At the r2SCAN+rVV10 with HSE06 band edges level, a vacancy on the Al sublattice in zinc aluminum telluride in I-4, no. 82 (Wyckoff site 2b, x = 0, y = 0, z = 0.5) (remark: further charges may be stable) shows an unpaired-spin count for q = +3 of 0.00, an unpaired-spin count for q = +2 of 1, an unpaired-spin count for q = +1 of 0.00, an unpaired-spin count for q = -1 of 2, an unpaired-spin count for q = -2 of 1 and an unpaired-spin count for q = -3 of 0.00.
According to r2SCAN with HSE06 band edges, an O-on-F substitution in matlockite-type strontium chloride fluoride in P4/nmm, no. 129 has an unpaired-spin count for q = +2 of 1, an unpaired-spin count for q = +1 of 0.00, an unpaired-spin count for q = 0 of 1 and an unpaired-spin count for q = -1 of 0.00.
At the r2SCAN with HSE06 band edges level, an interstitial H atom in antifluorite sodium monosulfide shows an unpaired-spin count for q = +1 of 0.00, an unpaired-spin count for q = 0 of 1 and an unpaired-spin count for q = -1 of 0.00.
According to r2SCAN with HSE06 band edges, Be on B's site in SrB2O4 in Pbcn has an unpaired-spin count for q = +1 of 0.00, an unpaired-spin count for q = 0 of 1 and an unpaired-spin count for q = -1 of 0.00.
According to r2SCAN with HSE06 band edges, a La-on-Ca substitution in CaSi(BO3)2 in R-3, no. 148 has an unpaired-spin count for q = +1 of 0.00, an unpaired-spin count for q = 0 of 1, an unpaired-spin count for q = -1 of 0.00, an unpaired-spin count for q = -2 of 1 and an unpaired-spin count for q = -3 of 0.00.
At the r2SCAN with HSE06 band edges level, F vacancy in YF3 in P-3c1 (site 12g at 0.07 0.37 0.92) (remark: further charges may be stable) shows an unpaired-spin count for q = +1 of 0.00, an unpaired-spin count for q = 0 of 1 and an unpaired-spin count for q = -1 of 0.00.
At the r2SCAN with HSE06 band edges level, a vacancy on the Ta sublattice in LaTa3O9 in Pnma, no. 62 (Wyck. 4a, frac. coords. 0 0 0) shows an unpaired-spin count for q = +3 of 0.00, an unpaired-spin count for q = +2 of 1, an unpaired-spin count for q = +1 of 0.00, an unpaired-spin count for q = 0 of 1, an unpaired-spin count for q = -1 of 0.00 and an unpaired-spin count for q = -5 of 0.00.
According to r2SCAN+rVV10 with HSE06 band edges, a F-on-O substitution in C6H6AgNO3S in P21/c, no. 14 (4e site (0.11, 0.5, 0.76)) has an unpaired-spin count for q = +1 of 0.00, an unpaired-spin count for q = 0 of 1 and an unpaired-spin count for q = -1 of 0.00.